Crystal; Case; Functional; Remark; ⁶⁷Zn quadrupole coupling C_Q (eQV_zz/h) [MHz]
amorphous InGaZnO4 (cooled at 3 K/ps); "Zn atom (bonded to 4 O; 3.08 Å from the defect) at an O vacancy holding one H (charge +1; as H on metal; the missing O was bonded to 1 Ga and 3 Zn; nearest metals Ga at 1.8 Å, Zn at 1.9 Å, Zn at 2.9 Å, Zn at 3.1 Å and Ga at 3.3 Å)"; HSE06 on r2SCAN geometries; "such values missed their lab check; a learned potential made the glass; includes a lasting rearrangement of the glass"; -22.9